Calculated properties

Calculations on the reaction Si2H6(g) + H* → Si2H5* + H2(g) (exchange with a surface group; the molecule's Si atom gives one of its own H atoms to the leaving group, and takes the surface's) at a surface Si atom on H-covered Si(111) (1.15 nm² cell) with r2SCAN+rVV10 yield a length of the new Si-Si bond in the product of 2.35 Å and a length of the newly formed Si–H bond in the product of 1.49 Å.